| formula | space group | case | method | total magnetization of the cell [μ_B] | largest atomic spin magnetic moment [μ_B] |
|---|---|---|---|---|---|
| monoclinic F4 H4 O2 Rb1 V1 | C2/c | neutral vacancy on the F sublattice (site 2 of 2), 24-atom supercell | DFT (PBEsol) | 5 | 2.003 |
| B1 yttrium nitride | - | Ru atom occupying an Y lattice site, 25% Ru substitution | DFT-LDA | 0.991 | 0.585 |